[LDA] AlN with 16.7% cation-site Sc doping in the layered-hexagonal (h-BN-type) phase, layers held planar, epitaxial constraint: wurtzite-phase (0001), biaxial strain +2%, single quasirandom configuration, Al₄₀Sc₈N₄₈ (remark: the same calculation in HSE06 missed its lab check): calculated band gap (counting any defect levels) = 1.91 eV
[PBEsol] Zn-doped polar orthorhombic Hf₀.₅Zr₀.₅O₂ (Pca2₁) with Zn on 9.38% of cation sites and charge-compensating vacancies on 4.69% of O sites, zero stress, one Zr₁₅Hf₁₄Zn₃O₆₁ special quasirandom structure (SQS) (remark: not checked against measurements): calculated band gap (counting any defect levels) = 3.40 eV
[PBEsol] wurtzite AlN with Mg on 25% of the cation sites and Zr on 25% of the cation sites, with the dopants filling adjacent basal planes in turn, stress-free, Al24Mg12Zr12N48 cell (remark: the same calculation in HSE06 missed its lab check): calculated band gap (counting any defect levels) = 1.82 eV
[LDA] Hf-alloyed SrTiO₃ perovskite with 7 Hf on the Ti sublattice per 8 formula units, one SQS realization, zero-stress geometry, s.g. P1̄ (remark: not checked against measurements): calculated band gap = 3.19 eV